Simulation summary

HSE06 on r2SCAN geometries run on InGaZnO4 (R3m) with Ta on 11.1% of the Ga sites (1.4×10²¹ cm⁻³), crystal with Ga and Zn in separate layers, periodic array of neutral dopants, at the undoped r2SCAN lattice, site symmetry m, no spin-orbit coupling (remark: not checked against measurements; another form is close in energy, and other methods may prefer it) finished: zone-folding-corrected Fermi velocity ratio v_F(doped)/v_F(undoped band) = 1.02, spectral weight of the band crossing E_F after unfolding = 95 %, fraction of the band's weight on tantalum at the Fermi surface = 2.1 %, projection of the pristine host band onto the atom the dopant replaces, at the Fermi surface = 2.1 %
rev-vdW-DF2//r2SCAN+rVV10 run on bare wurtzite ZnO(10-10), reaction BCl3 → BCl2* + Cl* (dissociative adsorption), lateral cell size 1.34 nm² (remark: r2SCAN+rVV10 missed its lab check on barriers) finished: E_a (from the adsorbed state) = 0.04 eV, saddle-point energy relative to the reactant asymptote = -2.28 eV, activation energy of the backward reaction = 0.39 eV
PBEsol ΔSCF on r2SCAN+rVV10 geometries run on OH-terminated amorphous SiO2 (4.1 OH nm⁻²), C atom (in C6H16N2Zr; bonded to 3 H and N; one of 2 alike) of the adsorbed product of the step O-H* + O-Zr(NEtMe)3* → (O)2Zr(NEtMe)2* + HNEtMe (earlier: Zr(NEtMe)4 binds at O-H and loses NEtMe as HNEtMe), adsorbed at an areal density of 0.69/nm² (remark: not checked against measurements; one small patch, and a learned potential made the glass; the surface is metastable, as it has a lower form; the product may have lower forms) finished: C 1s chemical shift relative to C bonded to 3 H and N in gaseous tetrakis(ethylmethylamido)zirconium, averaged over 4 such atoms = 0.00 eV
HSE06-D3(BJ)//r2SCAN+rVV10 run on amorphous Si2N2O with 1.7 NH2, 3.4 OH and 3.4 NH per nm², etch step (*N)(*O)2Si(OH) + H2O(g) → (*O)2Si(OH)2 + *NH (H2O breaking the Si-N back bond, with a neighbouring group of the surface as the proton's relay), at the Si that starts bonded to O at 1.62, O at 1.63, O at 1.63 and N at 1.71 Å, whose 1.71 Å bond breaks, 1.18 nm² cell (remark: its edge-sharing tetrahedra may be unusually reactive; one patch of a glass that a learned potential made; one site of one small amorphous model; the surface is metastable, as it has a lower form) finished: calculated band gap of the thin slab with adsorbed products, including surface states = 5.27 eV
r2SCAN+rVV10//rev-vdW-DF2 run on dissociation of adsorbed CH3 into CH2* and H* on Al-terminated Ni2Al3(10-11) (remark: not checked against measurements) finished: ΔE of reaction with adsorbates at infinite separation = 0.00 eV
r2SCAN on PBEsol geometries run on tungsten carbide [P-6m2], random substitution of tungsten by copper, concentration 24% on the tungsten sublattice, 11.8 per 100 sites overall finished: approximate W share of the projected DOS at the Fermi level = 61 %, approximate C share of the projected DOS at the Fermi level = 22 %, approximate Cu share of the projected DOS at the Fermi level = 16 %
r2SCAN molecular dynamics run on initially clean buckled-dimer Si(100)-p(2×2) with 13.5 F atoms added per nm², one impact of a neutral 75 eV Ar atom, θ_i = 0°, aim point 0.1 Å off the centre of the largest gap between the top atoms, impact parameters 1.44 Å to F (0.5 Å below the top) and 0.89 Å to Si (3.5 Å below the top), T = 0 K, depth zero at the host's topmost atom and positive inward (remark: one trajectory, not a mean) finished: instantaneous slab kinetic energy (t = 0.7 fs) = 0.00 eV, instantaneous slab kinetic energy (t = 4.1 fs) = 0.00 eV, instantaneous slab kinetic energy (t = 7.5 fs) = 0.00 eV, instantaneous slab kinetic energy (t = 10.9 fs) = 0.02 eV, instantaneous slab kinetic energy (t = 14.4 fs) = 0.32 eV, instantaneous slab kinetic energy (t = 17.9 fs) = 2.18 eV
PBEsol + non-self-consistent spin-orbit coupling on rescaled r2SCAN geometries run on tantalum nitride [Fm-3m], suspended (100)-oriented film, 1.32 nm in thickness,, 6-atomic-layer-thick film finished: electronic density of states at the Fermi energy, N(E_F) = 0.353 states/(eV atom)
ωB97X-D3(BJ) run on vapor-phase conversion of RuCl4 and Al(C2H5)3 into Ru(C2H5)Cl3 and Al(C2H5)2Cl by exchange of ligands finished: d(Al–Cl) of the new bond in the second product = 2.11 Å, BO_Mayer(Al–Cl) of the new bond in product 2 = 1.14, net charge on Al in the second product from Hirshfeld population analysis = 0.56 e
harmonic transition-state theory on r2SCAN+rVV10//rev-vdW-DF2 run on reaction Ni(CH2CHCH2)(Cp)* → Ni(Cp)* + CH2CHCH2* on Al/Ni-terminated NiAl(110) precovered with 5.3 CH3 per nm², lateral cell area: 0.94 nm² (remark: the same calculation in rev-vdW-DF2 missed its lab check on clean surfaces' barriers; DFT didn't follow the whole path; may be too fast, as any rise to the separated fragments isn't counted) finished: 200 °C forward rate constant, log10(k/s⁻¹) = 0.9, 300 °C forward rate constant, log10(k/s⁻¹) = 3.0, 400 °C forward rate constant, log10(k/s⁻¹) = 4.5, log10 of the reactive uptake coefficient at 300 °C, excluding site blocking by the layer = -8.1
rev-vdW-DF2 run on SiH3CH3 adsorbed on Si-terminated C54-TiSi2(111) precovered with 3.9 (Cp) per nm², lateral cell area: 1.82 nm² (remark: the layer has a lower arrangement that the search missed) finished: Bader net charge Q_ads = 0.00 e, ΔΦ (after minus before adsorption) = -0.05 eV, highest adsorbate normal-mode frequency (harmonic approximation) = 3030 cm⁻¹
PBEsol on r2SCAN+rVV10 geometries run on freestanding (101)-oriented rutile TiO2 (P42/mnm) film 6 cation layers thick, 2×1 cell (50 Å²), 1 O on each side, each exchanged for 2 Cl (remark: not checked against measurements; these methods wrongly put other TiO2 phases below rutile) finished: ΔE vs. bulk rutile (P42/mnm) and free HCl, H2O, 0 K = 180.0 meV per cation
rev-vdW-DF2 run on a 3-atom Mg cluster on bare InP(110), lowest form found, unreacted with the surface (remark: the same calculation in r2SCAN+rVV10 missed its lab check; may include a change of the surface itself; a cluster fell apart in this method; the flat form isn't level) finished: E/atom above the bulk metal = -0.09 eV, E_bind per atom, free-atom reference (positive = stable) = 1.46 eV
DFT (r2SCAN) run on amorphous In-Ga-Zn oxide (In:Ga:Zn = 5:1:3), O atom (bonded to 4 In at 2.10 to 2.42 Å), defect-free, quenched sample 5 (remark: such values missed their lab check; a learned potential made the glass) finished: C_Q(¹⁷O) = 0.95 MHz, quadrupolar asymmetry parameter η_Q = 0.43
DFT (r2SCAN) run on AlN (P63mc) with O on 6.25% of the N sites (3.0×10²¹ cm⁻³), periodic array of neutral dopants, at the undoped r2SCAN lattice, no spin-orbit coupling (remark: not checked against measurements; one dopant per cell can't show mixed charge states) finished: free electrons per dopant = 1
HSE06 on r2SCAN geometries run on a-In-Zn-O (cation ratio In:Zn = 1:1), O atom (bonded to 1 In and 3 Zn; 3.94 Å from the defect) at an O vacancy holding two H (charge +2; as one H on metal and a hydroxyl; the missing O was bonded to 2 In and 2 Zn; nearest metals Zn at 1.9 Å, In at 2.1 Å, Zn at 2.6 Å, In at 3.0 Å and In at 3.6 Å) (remark: such values missed their lab check; a learned potential made the glass) finished: C_Q(¹⁷O) = -1.95 MHz